Compound, Case, Theory, Remark, Result
initially unpassivated aluminum (110) surface with hydrogen adsorbed to an areal density of 26.7 atoms/nm², "reaction H(g) → H(surface), 0.90 nm² surface cell", r2SCAN+rVV10, "this method missed its lab check; a rebuilt layer, which a real surface needn't reach", mean reaction energy (from zero up to this coverage) -2.37 eV
"rearranged form of fluorinated rutile TiO2(110), with terminal F and bridging F, after replacing 3.5 O per nm² by 2 F each", "reaction O(surface) + F2(g) → 2 F(surface) + 1/2 O2(g), 1.15 nm² surface cell", r2SCAN+rVV10, "not checked against measurements; a rebuilt layer, which a real surface needn't reach; sensitive to the slab's thickness", mean reaction energy (from zero up to this coverage) -4.12 eV
"Si3N4(10-10) (β phase, clean starting surface, 1.5 replacements nm⁻², each 2 N by 3 O)", "reaction 2 N(surface) + 3/2 O2(g) → 3 O(surface) + N2(g), 1.32 nm² surface cell", r2SCAN+rVV10, "not checked against measurements; a rebuilt layer, which a real surface needn't reach", mean reaction energy (from zero up to this coverage) -12.85 eV
OH-terminated β-Ga2O3(010) (5.8 terminal and 5.8 bridging groups per nm²) after exchange of 8.7 OH groups per nm² for fluorine, "reaction OH(surface) + 1/2 F2(g) → F(surface) + 1/2 O2(g) + 1/2 H2(g), 1.37 nm² surface cell", rev-vdW-DF2//r2SCAN+rVV10, "not checked against measurements; a rebuilt layer, which a real surface needn't reach", mean reaction energy (from zero up to this coverage) -0.48 eV
"Br-substituted AlN(0001) (3.0 NH2 replaced per nm², top Al initially 75% NH2-capped and 25% NH3-capped)", "reaction NH2(surface) + HBr(g) → Br(surface) + NH3(g), 1.00 nm² surface cell", (RPA+rSE)@PBEsol//r2SCAN+rVV10, "not checked against measurements; a rebuilt layer, which a real surface needn't reach; the polar slab has an unscreened field", mean reaction energy (from zero up to this coverage) -0.83 eV
"initially bare amorphous Al2O3, after replacing 5.4 O per nm² by 2 Cl each", "reaction O(surface) + 2 HCl(g) → 2 Cl(surface) + H2O(g), 1.11 nm² cell", rev-vdW-DF2//r2SCAN+rVV10, "not checked against measurements; a rebuilt layer, which a real surface needn't reach; one patch of a glass that a learned potential made", mean reaction energy (from zero up to this coverage) -0.79 eV; mean reaction energy (from 2.7 per nm² up to this coverage) -0.17 eV
"hydroxyl-terminated monoclinic-phase HfO2(001) carrying 7.6 bridging OH groups per nm², after 0.9 OH groups per nm² were each replaced by one F", "reaction OH(surface) + 1/2 F2(g) → F(surface) + 1/2 O2(g) + 1/2 H2(g), 1.05 nm² surface cell", r2SCAN+rVV10, not checked against measurements, mean reaction energy (from zero up to this coverage) -0.79 eV
OH-bearing a-InGaZnO4 + 5.2 HF(ads)/nm² in a rearranged geometry, "reaction HF(g) → HF(surface, split or whole), 1.16 nm² surface cell", rev-vdW-DF2//r2SCAN+rVV10, "not checked against measurements; a rebuilt layer, which a real surface needn't reach; one patch of a glass that a learned potential made", mean reaction energy (from zero up to this coverage) -1.14 eV; mean reaction energy (from 3.4 per nm² up to this coverage) -0.94 eV
initially unpassivated nickel (111) surface with sulfur adsorbed to an areal density of 4.8 atoms/nm², "reaction H2S(g) → S(surface) + H2(g), 0.62 nm² surface cell", rev-vdW-DF2//r2SCAN+rVV10, r2SCAN+rVV10 missed its lab check; its electronic state is in doubt, mean reaction energy (from zero up to this coverage) -2.03 eV
initially unpassivated ruthenium (10-10) surface with oxygen adsorbed to an areal density of 17.4 atoms/nm², "reaction 1/2 O2(g) → O(surface), 0.92 nm² surface cell", r2SCAN+rVV10, "this method missed its lab check; a rebuilt layer, which a real surface needn't reach; r2SCAN+rVV10's magnetism here may be an artefact", mean reaction energy (from zero up to this coverage) -2.15 eV; mean reaction energy (from 13.1 per nm² up to this coverage) -1.29 eV
"initially bare diamond(100), with symmetric dimers (2×1), after adsorbing 23.7 O per nm²", "reaction 1/2 O2(g) → O(surface), 1.01 nm² cell", RPBE//r2SCAN+rVV10, "r2SCAN+rVV10 missed its lab check on metals; a rebuilt layer, which a real surface needn't reach; r2SCAN+rVV10's magnetism here may be an artefact", mean reaction energy (from zero up to this coverage) -2.11 eV; mean reaction energy (from 15.8 per nm² up to this coverage) -1.26 eV
"Si(100) slab with Cl surface coverage of 3.4 atoms per square nanometre, built from the bare p(2×2) surface with buckled dimers", "reaction 1/2 Cl2(g) → Cl(surface), 1.18 nm² surface cell", rev-vdW-DF2//r2SCAN+rVV10, r2SCAN+rVV10 missed its lab check on metals, mean reaction energy (from zero up to this coverage) -2.60 eV; mean reaction energy (from 1.7 per nm² up to this coverage) -2.59 eV
initially unpassivated molybdenum (100) surface with nitrogen adsorbed to an areal density of 15.2 atoms/nm², "reaction N(g) → N(surface), 0.79 nm² surface cell", RPBE//r2SCAN+rVV10, "r2SCAN+rVV10 missed its lab check; a rebuilt layer, which a real surface needn't reach; r2SCAN+rVV10's magnetism here may be an artefact", mean reaction energy (from zero up to this coverage) -6.03 eV
"m-ZrO2(-111), initially bare, θ(HCl) = 10.5 nm⁻²", "reaction HCl(g) → HCl(surface, split or whole), 1.33 nm² surface cell", rev-vdW-DF2//r2SCAN+rVV10, "not checked against measurements; a rebuilt layer, which a real surface needn't reach", mean reaction energy (from zero up to this coverage) -0.90 eV; mean reaction energy (from 6.8 per nm² up to this coverage) -0.18 eV
"initially bare wurtzite ZnO(10-10), after adsorbing 4.5 H per nm²", "reaction 1/2 H2(g) → H(surface), 1.34 nm² cell", rev-vdW-DF2//r2SCAN+rVV10, not checked against measurements, mean reaction energy (from zero up to this coverage) -0.24 eV; mean reaction energy (from 1.5 per nm² up to this coverage) -0.23 eV
"SiO2(0001) α-quartz slab, initially clean with siloxane termination, following replacement of oxygen by chlorine (0.7 O nm⁻², 2 Cl for each)", "reaction O(surface) + 2 HCl(g) → 2 Cl(surface) + H2O(g), 1.44 nm² surface cell", RPBE//r2SCAN+rVV10, not checked against measurements, mean reaction energy (from zero up to this coverage) 0.64 eV